r2SCAN meta-GGA predicts that TbHSe (space group P-6m2) has a shortest Tb–H bond length of 2.22 Å and a shortest Tb–Se bond length of 2.96 Å.
r2SCAN meta-GGA gives Ca6RhPd5 (space group Cmmm) a shortest Ca–Rh bond length of 2.99 Å and a shortest Ca–Pd bond length of 3.00 Å.
r2SCAN+rVV10 predicts that PbBiInCl6 (space group P-31c) has a shortest Bi–Cl bond length of 2.72 Å, a shortest Pb–Cl bond length of 2.90 Å and a shortest In–Cl bond length of 3.12 Å.
r2SCAN+rVV10 gives C4H14N2O11S2U (space group C2/c) a shortest H–O bond length of 0.98 Å, a shortest N–H bond length of 1.03 Å, a shortest H–C bond length of 1.09 Å, a shortest O–S bond length of 1.45 Å and a shortest U–O bond length of 1.79 Å.
r2SCAN meta-GGA predicts that Ca2Mg (space group P4/mmm) has a shortest Ca–Mg bond length of 3.43 Å and a Ca–Ca nearest-neighbor distance of 3.93 Å.
r2SCAN+rVV10 gives ThTl4Po4 (space group C2/m) a shortest Th–Po bond length of 3.18 Å and a shortest Tl–Po bond length of 3.25 Å.
r2SCAN meta-GGA predicts that CaEu4F10 (space group Immm) has a shortest Ca–F bond length of 2.37 Å and a shortest Eu–F bond length of 2.49 Å.
r2SCAN+U gives NaTlPuBr6 (space group P-31c) a shortest Pu–Br bond length of 2.77 Å, a shortest Na–Br bond length of 2.97 Å and a shortest Tl–Br bond length of 3.31 Å.